Simulation summary

Ag1 Fe1 (space group R-3m) ((10-10)-plane biaxial strain: +1.6%) was studied in EAM (force field), where its energy relative to the unstrained cell equals 4.502 meV/atom and its mean in-plane stress, positive in tension equals 2.995 GPa.
Within DFT (LDA), ScAlN2 (space group C2/m) (+1% biaxial strain in the (001) plane) is found to have an energy relative to the unstrained cell of 2.890 meV/atom and a mean in-plane stress, positive in tension of 4.732 GPa.
ordered Ge0.6Si0.4 (space group R-3m) ((0001)-plane biaxial strain: +2.4%, cell clamped out of plane) was studied in Tersoff (force field), where its energy relative to the unstrained cell equals 15.67 meV/atom and its mean in-plane stress, positive in tension equals 4.616 GPa.
Hf1 O4 W1 (space group P2_1) (under uniaxial strain of +3.6% in the [100] direction, other dimensions fixed) was studied in PET-OMAD-S (machine-learned potential), where its energy relative to the unstrained cell equals 13.60 meV/atom and its uniaxial stress, positive in tension equals 11.08 GPa.
Eu1 Pb1 Te2 (space group R-3m) (ε_[0001] = +1.6%, uniaxial) was studied in PET-OMat-S (machine-learned potential), where its energy relative to the unstrained cell equals 0.928 meV/atom and its uniaxial stress, positive in tension equals 0.526 GPa.
Pt5 Ta3 W2 (space group P4/mmm) ((001)-plane biaxial strain: -0.75%) was studied in EAM (force field) (remark: doubtful: it relaxed to a cell whose proportions differ from the given one's by over 8%), where its energy relative to the unstrained cell equals 1.178 meV/atom and its mean in-plane stress, positive in tension equals -1.572 GPa.
Within MACE-MPA-0 (machine-learned potential), Ce1 Ru2 Si2 (space group I4/mmm) ((100)-plane biaxial strain: -3%) is found to have an energy relative to the unstrained cell of 17.94 meV/atom and a mean in-plane stress, positive in tension of -5.826 GPa.
A freestanding sheet of Mo1 Se1 Te1 (under an in-plane biaxial strain of +2%) was studied in SevenNet-0 (machine-learned potential), where its energy relative to the unstrained cell equals 8.678 meV/atom and its mean in-plane stress, positive in tension equals 1.956 N/m.
Ge1 O6 Si2 (space group C222) ((001)-plane biaxial strain: -0.8%) was studied in rigid-ion Morse (force field), where its energy relative to the unstrained cell equals 0.781 meV/atom and its mean in-plane stress, positive in tension equals -1.055 GPa.
NaMnH3 (space group Pm-3m) (-1.5% biaxial strain in the (111) plane) was studied in SevenNet-0 (machine-learned potential) (remark: not the ground state), where its energy relative to the unstrained cell equals 1.297 meV/atom and its mean in-plane stress, positive in tension equals -1.696 GPa.
Cd1 Ge1 O7 Si1 Sn1 (space group P1) (ε_[010] = +2.4%, uniaxial) was studied in DFT (PBEsol), where its energy relative to the unstrained cell equals 2.716 meV/atom and its uniaxial stress, positive in tension equals 3.074 GPa.
anti-CdCl2-type Cs2O (space group R-3m) (-1% biaxial strain in the (0001) plane) was studied in PET-OMat-S (machine-learned potential), where its energy relative to the unstrained cell equals 0.552 meV/atom and its mean in-plane stress, positive in tension equals -0.251 GPa.
Within MACE-MPA-0+D3(BJ) (machine-learned potential), wurtzite ZnTe (space group P63mc) (+1% biaxial strain in the (0001) plane, other dimensions held) is found to have an energy relative to the unstrained cell of 2.162 meV/atom and a mean in-plane stress, positive in tension of 1.181 GPa.
ordered Zn0.5Hg0.5S (space group P-4m2) (under uniaxial strain of +1.5% in the [100] direction, other dimensions fixed) was studied in SevenNet-0 (machine-learned potential), where its energy relative to the unstrained cell equals 1.401 meV/atom and its uniaxial stress, positive in tension equals 1.251 GPa.
As1 S9 Sb2 Tl9 (space group P3m1) ((11-20)-plane biaxial strain: +3%) was studied in PET-OMAD-S (machine-learned potential), where its energy relative to the unstrained cell equals 5.129 meV/atom and its mean in-plane stress, positive in tension equals 0.991 GPa.
AuAlTe2 (space group P3m1) (-3.6% biaxial strain in the (0001) plane) was studied in MACE-MPA-0 (machine-learned potential), where its energy relative to the unstrained cell equals 14.99 meV/atom and its mean in-plane stress, positive in tension equals -2.166 GPa.
Within DFT (r2SCAN), Cd1 O3 Sn1 (space group R32) ((0001)-plane biaxial strain: -3%) is found to have an energy relative to the unstrained cell of 22.94 meV/atom and a mean in-plane stress, positive in tension of -9.604 GPa.
Cu3 Sn1 (space group P6_3/mmc) (ε_[1-100] = +3%, uniaxial) was studied in MACE-MPA-0 (machine-learned potential), where its energy relative to the unstrained cell equals 2.888 meV/atom and its uniaxial stress, positive in tension equals 2.026 GPa.
Cd1 Hg1 S1 Te1 (space group P3m1) (ε_[0001] = +0.5%, uniaxial) was studied in PBEsol+D3, where its energy relative to the unstrained cell equals 0.122 meV/atom and its uniaxial stress, positive in tension equals 0.275 GPa.
Within DFT (r2SCAN), In1 Mo3 Te3 (space group P6_3/m) ((0001)-plane biaxial strain: +3%, cell clamped out of plane) is found to have an energy relative to the unstrained cell of 7.792 meV/atom and a mean in-plane stress, positive in tension of 1.443 GPa.
Within DFT (PBEsol), Pb2SSe (space group P4/nmm) (+1.5% biaxial strain in the (001) plane) is found to have an energy relative to the unstrained cell of 5.455 meV/atom and a mean in-plane stress, positive in tension of 2.114 GPa.
Within DFT (PBE), Ca2 O3 Zn1 (space group Immm) ((001)-plane biaxial strain: +1.2%) is found to have an energy relative to the unstrained cell of 2.534 meV/atom and a mean in-plane stress, positive in tension of 2.794 GPa.
Within PET-OMat-S (machine-learned potential), C2 La3 Sc3 Tl2 (space group P-4m2) ((001)-plane biaxial strain: +1.5%) is found to have an energy relative to the unstrained cell of 3.856 meV/atom and a mean in-plane stress, positive in tension of 1.699 GPa.
BaCaSb4O12 (space group P-31m) (-0.8% biaxial strain in the (0001) plane) was studied in MACE-MPA-0+D3(BJ) (machine-learned potential), where its energy relative to the unstrained cell equals 1.696 meV/atom and its mean in-plane stress, positive in tension equals -2.315 GPa.
Within CHGNet 0.3.0 (machine-learned potential), Ba2 Ir1 O6 Ta1 (space group P4/mmm) ((001)-plane biaxial strain: +4.5%, cell clamped out of plane) is found to have an energy relative to the unstrained cell of 55.63 meV/atom and a mean in-plane stress, positive in tension of 13.03 GPa.
O4 Si1 Ti1 (space group C2) ((001)-plane biaxial strain: +1%) was studied in DFT (PBEsol), where its energy relative to the unstrained cell equals 1.828 meV/atom and its mean in-plane stress, positive in tension equals 1.587 GPa.
Within DFT (PBEsol), a freestanding sheet of O1 Pb1 (under an in-plane biaxial strain of +0.5%) is found to have an energy relative to the unstrained cell of 0.136 meV/atom and a mean in-plane stress, positive in tension of 0.281 N/m.
Within PET-OMat-S (machine-learned potential), delta2-MoN (ε_[11-20] = +4.5%, uniaxial) is found to have an energy relative to the unstrained cell of 22.45 meV/atom and a uniaxial stress, positive in tension of 15.28 GPa.
half-Heusler TiPtSn (space group F-43m) (+3% biaxial strain in the (001) plane, other dimensions held) was studied in DFT (PBEsol), where its energy relative to the unstrained cell equals 33.13 meV/atom and its mean in-plane stress, positive in tension equals 8.664 GPa.
O5 S1 Ti1 (space group Pnma) (under +4.5% shear between [100] and [001]) was studied in DFT (PBE), where its energy relative to the unstrained cell equals 2.852 meV/atom and its shear stress equals 1.599 GPa.
trigonal Se (space group P3221) (+3.6% biaxial strain in the (11-20) plane, other dimensions held) was studied in PBE+D3(BJ), where its energy relative to the unstrained cell equals 16.33 meV/atom and its mean in-plane stress, positive in tension equals 2.801 GPa.
In3Ga2Sb5 (space group R3m) (-0.75% biaxial strain in the (0001) plane) was studied in DFT (LDA), where its energy relative to the unstrained cell equals 1.106 meV/atom and its mean in-plane stress, positive in tension equals -0.785 GPa.